We ran r²SCAN on an O atom (bonded to 1 In, 1 Ga and 1 Zn; 3.46 Å from the defect) at interstitial H (charge -1; as a hydroxyl; nearest metals Zn at 2.5 Å, Ga at 2.6 Å, Zn at 2.6 Å, Ga at 2.8 Å and In at 2.8 Å) in a-InGaZnO4 obtained at a quenching rate of 270 K ps⁻¹ (remark: not checked against measurements; a learned potential made the glass; it may ionize in a larger cell; metals trap two of the electrons, and in HSE06 such forms are almost never as stable as charge +1; without the cell's charged background, about 0.2 eV higher per unit of positive charge; with the core hole its sign may differ) and found that its initial-state oxygen 1s core-electron binding energy minus its mean value in the film without defects is -0.21 eV and its O 1s BE shift (initial state only, same atom, defective minus pristine) is 0.04 eV.
We ran r2SCAN+rVV10 on an O atom (in C2H4O; bonded to C, and to Si of the surface) of reacted MeCHO (turned into C3H7O (with CH3 from the slab, on Si)) on non-crystalline SiO2 carrying 4.1 Si-CH3 terminations per nm² of surface (at a coverage of 0.69/nm²) (remark: one small patch, and a learned potential made the glass; other products may be lower) and found that its O–C bond length is 1.45 Å, its O(adsorbate)-Si(surface) bond distance is 1.62 Å and its z coordinate relative to the highest non-hydrogen atom of the slab without adsorbate is -0.8 Å.